{"formula": "an O vacancy in a stack of amorphous HfO2 between TiN(001) electrodes", "case": "6.2 Å from the electrode's outer plane at interface 1, in the amorphous HfO2, at a site bonded to 3 Hf, 8.6×10¹³ per cm²", "xc": "LAK", "remark": "one site in one model; includes a wider rearrangement of the stack; a lone defect's would differ; not checked against measurements", "formation energy at the electrode's Fermi level (against O2 molecules) [eV]": 6.41, "scavenging energy to move this site's O into the electrode (negative if favourable) (between the electrode's inner atoms) [eV]": 8.32, "scavenging energy to move this site's O into the electrode (negative if favourable) (in a vacancy of N that the electrode already has) [eV]": 1.90, "energy to move this site's O to the nearer interface (negative if favourable) [eV]": 2.17}